Computed values

| formula | symmetry | case | functional | remark | result | experiment |
|---|---|---|---|---|---|---|
| Ba2CaMgZn2Se6 | C2/m | - | DFT (PBEsol) | - | mean electronic relative permittivity 6.458; long-wavelength refractive index (mean over directions) 2.541 | - |
| Cs3RbC4N4 | Fmm2 | - | DFT (PBEsol) | - | mean electronic relative permittivity 2.185; long-wavelength refractive index (mean over directions) 1.478 | - |
| ferroelectric LiTaO3 | R3c | +1.6% biaxial strain in the (10-10) plane | r2SCAN+D3(BJ) | - | mean electronic relative permittivity 4.578; long-wavelength refractive index (mean over directions) 2.140 | unstrained LiTaO3 (R3c): electronic permittivity 4.5 (single crystal, in the basal plane, 300 K, infrared reflectivity fit), refractive index 2.18 (single crystal, at 633 nm, listed as n0) |
| TaPtTl | F-43m | - | DFT (PBEsol) | doubtful | mean electronic relative permittivity 22.61; long-wavelength refractive index (mean over directions) 4.755 | - |
| Li3Zr3Pd2PtGa3 | Imm2 | - | DFT (PBEsol) | doubtful | mean electronic relative permittivity 19.48; long-wavelength refractive index (mean over directions) 4.413 | - |
| ZnCdTe2 | Pmc21 | - | r2SCAN+D4 | - | mean electronic relative permittivity 7.496; long-wavelength refractive index (mean over directions) 2.738 | - |
| Al4GaN5 | Immm | -3.6% (001) biaxial strain | HLE16 | - | mean electronic relative permittivity 5.065; long-wavelength refractive index (mean over directions) 2.251 | - |
| PbNbNO2 | I4cm | - | BLYP | - | mean electronic relative permittivity 7.578; long-wavelength refractive index (mean over directions) 2.753 | - |
| Co2P2SeS | P21 | - | PBEsol+U | - | mean electronic relative permittivity 18.52; long-wavelength refractive index (mean over directions) 4.303 | - |
| zinc tungstate | P2/c | - | r2SCAN+D3(BJ) | - | mean electronic relative permittivity 4.896; long-wavelength refractive index (mean over directions) 2.213 | refractive index 2.2 |
| CaPbN2 | I-42d | - | r2SCAN meta-GGA | doubtful | mean electronic relative permittivity 7.542; long-wavelength refractive index (mean over directions) 2.746 | - |
| SrB2HfO6 | R-3c | - | r2SCAN+D3(BJ) | - | mean electronic relative permittivity 3.124; long-wavelength refractive index (mean over directions) 1.768; birefringence (extraordinary less ordinary index) -0.127 | - |
| ilmenite magnesium metastannate | - | - | DFT-LDA | - | mean electronic relative permittivity 3.814; long-wavelength refractive index (mean over directions) 1.953; birefringence (extraordinary less ordinary index) -0.093 | - |
| YZnAsO | R-3m | - | DFT (PBEsol) | doubtful | mean electronic relative permittivity 9.416; long-wavelength refractive index (mean over directions) 3.069 | - |
| MgCd2HgS4 | I-42m | - | DFT (PBEsol) | doubtful | mean electronic relative permittivity 6.305; lattice thermal conductivity across the c axis at 300 K 3.262 W/(m K); long-wavelength refractive index (mean over directions) 2.511 | - |
| GaAl4As2P3 | I-4m2 | - | DFT (PBEsol) | doubtful | mean electronic relative permittivity 9.410; long-wavelength refractive index (mean over directions) 3.068 | - |
| LiCdBiF6 | P3 | - | AM05 | - | mean electronic relative permittivity 3.114; long-wavelength refractive index (mean over directions) 1.765; birefringence (extraordinary less ordinary index) 0.052 | - |
| Cd2Zn2SSe3 | P3m1 | - | DFT (PBEsol) | doubtful | mean electronic relative permittivity 7.331; long-wavelength refractive index (mean over directions) 2.708 | - |
| magnesium oxide | P42/mnm | - | r2SCAN meta-GGA | - | mean electronic relative permittivity 2.760; long-wavelength refractive index (mean over directions) 1.661; birefringence (extraordinary less ordinary index) -0.014 | MgO (Fm-3m): refractive index 1.737 (polycrystal, at 587.6 nm, hot-pressed, Irtran 5); MgO (cubic, Fm-3m): electronic permittivity 2.964 |
| BaO2 | Cmcm | -3.6% uniaxial strain along [010], other dimensions held | DFT-LDA | - | mean electronic relative permittivity 3.289; long-wavelength refractive index (mean over directions) 1.814 | unstrained BaO2 (I4/mmm): refractive index 1.775 (at 589 nm, middle principal value) |
| Ca2S3O3 | C2 | - | r2SCAN meta-GGA | doubtful | mean electronic relative permittivity 5.609; long-wavelength refractive index (mean over directions) 2.368 | - |
| MgCu2SiS2Te2 | C2 | - | r2SCAN meta-GGA | - | mean electronic relative permittivity 7.689; long-wavelength refractive index (mean over directions) 2.773 | - |
| Ga4P3As | P3m1 | -1% (11-20) biaxial strain | r2SCAN meta-GGA | doubtful | mean electronic relative permittivity 9.511; long-wavelength refractive index (mean over directions) 3.084 | - |
| MgZn2CdSTe3 | Pm | - | DFT (PBEsol) | doubtful | mean electronic relative permittivity 7.624; long-wavelength refractive index (mean over directions) 2.761 | - |
| FrAgO2 | Cmcm | - | r2SCAN meta-GGA | - | mean electronic relative permittivity 3.876; long-wavelength refractive index (mean over directions) 1.969 | - |
| AgZn3InSe5 | P1 | on the lattice of AgZn3InS5 | DFT (PBEsol) | doubtful: a control may not isolate what it is meant to, or may not be quite as described | mean electronic relative permittivity 8.235 | - |
| B7NSb6 | R3 | - | r2SCAN+D4 | - | mean electronic relative permittivity 11.82; long-wavelength refractive index (mean over directions) 3.438 | - |
| NaAcTe2 | R-3m | - | r2SCAN+D3(BJ) | - | mean electronic relative permittivity 5.933; long-wavelength refractive index (mean over directions) 2.436; birefringence (extraordinary less ordinary index) -0.195 | - |
| AlGaP2O8 | C2 | - | AM05 | - | mean electronic relative permittivity 2.370; long-wavelength refractive index (mean over directions) 1.540 | - |
| sodium diselenide | Cmce | - | DFT (PBEsol) | doubtful | mean electronic relative permittivity 7.144; long-wavelength refractive index (mean over directions) 2.673 | - |
| NaGaSe2 | I-42d | - | DFT (PBEsol) | - | mean electronic relative permittivity 5.634; long-wavelength refractive index (mean over directions) 2.374; birefringence (extraordinary less ordinary index) 0.011 | - |
| ZnScInSSe3 | P1 | - | DFT (PBEsol) | - | mean electronic relative permittivity 7.014; long-wavelength refractive index (mean over directions) 2.648 | - |